First-principles data

- Li2Ga3 (I41/amd): r²SCAN net magnetic moment μ 0.00 μB per atom
- Mn2Pt (Pnma): r²SCAN ΔH_f -0.56 eV per atom
- MgIn2Se4 (C2/m): mBJ calculated offset of the smallest direct gap above E_g from the modified Becke–Johnson (mBJ) potential 0.07 eV
- IrSeI (F-43m): r²SCAN+rVV10 net magnetic moment μ 0.00 μB per atom